Simulation summary

TiMoN (P3m1) was studied in DFT (PBEsol), where its density of states within about 0.2 eV of the Fermi level equals 0.401 states/eV per atom, its mean Fermi velocity equals 4.947 10⁵ m/s, its shear modulus (Hill average) equals 133.6 GPa, its Young's modulus (Hill average) equals 339.5 GPa, its elastic constant C11 equals 461.4 GPa and its elastic constant C12 equals 108.4 GPa.